- NpAu2Sn2 (I4/mmm): PBEsol (remark: not the ground state) formation energy from the elements 0.1 eV/atom
- orthorhombic Nb3WMo3 (Fmm2, no. 42), -2.25% strain applied along the [010] axis: PBEsol DOS near E_F (about ±0.2 eV) 0.590 states/eV per atom, energy relative to the unstrained structure 6.699 meV per atom, applied uniaxial stress (σ > 0 for tension) -5.723 GPa
- tetragonal Sc3PdNi2 (P4/mmm, no. 123): MACE-MPA-0 (machine-learned potential) C44 40.88 GPa, ν_H 0.325, aggregate compressional wave velocity V_P 5.247 km/s, polycrystalline transverse sound velocity 2.674 km/s, Θ_D (elastic) 349.2 K
- Y3MnO (P4/mbm): PET-OMat-S (machine-learned potential) bulk modulus K 68 GPa
- trigonal KIrS2 (P-3m1, no. 164): HISS electron effective mass 0.44 m₀
- tetragonal Ni2Al3 (I4/mmm, no. 139): HSE06 formation energy from the elements -0.6 eV/atom; vs observed: Ni2Al3 (hexagonal, P-3m1): formation enthalpy -282.4 kJ/mol (298 K)
- orthorhombic Co2PtCu4 (Imm2, no. 44): EAM (force field) atomic volume 12 A^3/atom
- monoclinic ZrMo2Se4Te2 (Cm, no. 8), +3% (010) biaxial strain, out-of-plane dimension fixed: r2SCAN+rVV10 DOS near E_F (about ±0.2 eV) 0.452 states/eV per atom, energy relative to the unstrained structure 11.22 meV per atom, half-trace of the in-plane stress tensor (compression negative) 2.389 GPa